Simulation summary

ZnBe2I4Br2 (No. 84); r²SCAN+rVV10, averaged at 300 K; mean hole mass 2.33 mₑ
Mg2HgIn (I4/mmm); r2SCAN meta-GGA; share of sunlight that a flat surface absorbs 15 %; plasmonic quality −ε1/ε2 at 300 nm 2.76; reflectance at 300 nm 81 %; transmittance of daylight through a film 10 nm thick 23 %; contrast of the reflectance between polarisations at 300 nm 0 points
Li2In4S5 (No. 164); HSE06 hybrid DFT; calculated least direct gap 0.53 eV
K3NbS4 (No. 217); r2SCAN meta-GGA; calculated Kane energy of the transition across the least direct gap 1.37 eV
LiCa3Cu2As3 (No. 38); HSE06 hybrid DFT; calculated band gap 1.1 eV
AgBrCl6 (No. 148); r²SCAN+rVV10; energy of formation -0.1 eV/atom
Na3MoO4Cl (No. 129); r2SCAN meta-GGA; static permittivity 6
Pa14Ni8Cu42Al (P-6), wavelength: 633, thickness: 10; r2SCAN meta-GGA; least plasma energy over polarisations 0.90 eV; ratio of the second-greatest to the greatest of the three principal plasma energies 0.86; reflectance at 633 nm 51 %; plasmonic quality −ε1/ε2 at 633 nm 0.00; lightness L* 76; redness a* 0.00
CsAgZrS3 (Cmcm); r2SCAN meta-GGA; density 4.62 g/cm³; energy above competing phases 37 meV/atom; cohesive energy 4.38 eV/atom
La3MgBi5 (P63/mcm); r²SCAN+rVV10; calculated band gap 0.0 eV
Pr2BiN (No. 129); PBEsol, at 300 K with vibrations; volume at 300 K with vibrations by PBEsol 26.31 Å³ per atom
NaSH (No. 99); r²SCAN+rVV10; density-of-states mass of the electrons 0.45 mₑ; electron mass in the lightest direction 0.37 mₑ; electron mass in the heaviest direction 0.51 mₑ; electrons' distance to the next band at their edge 2.14 eV; density-of-states mass of the holes 5.21 mₑ; hole mass in the lightest direction 1.06 mₑ
CdCrS2 (No. 24); r2SCAN meta-GGA; volume 22 Å³/atom
CaPtN (No. 131); r²SCAN+rVV10; share of sunlight that a flat surface absorbs 45 %; plasmonic quality −ε1/ε2 at 633 nm 0.14; reflectance at 633 nm 53 %; contrast of the reflectance between polarisations at 633 nm 37 points
BaGeH (No. 63); r²SCAN+rVV10; volume 24 Å³/atom
AgAu3Se2 (R-3m); HSE06 hybrid DFT; calculated band gap 1.5 eV